Computed values

dissociative attachment process e + IrF2(OH) → F⁻ + IrF(OH) in the gas phase by B2GP-PLYP-D3(BJ)//ωB97X-D3(BJ) (remark: not checked against measurements) -> thermodynamic threshold (T = 0 K) 0.03 eV
ion-pair process e⁻ + Mo(C2H4)(CO)3 → [Mo(CO)3]⁻ + [C2H4]⁺ + e⁻ (gas phase) by ωB97M-V//ωB97X-D3(BJ) (remark: not checked against measurements) -> thermodynamic threshold (T = 0 K) 10.40 eV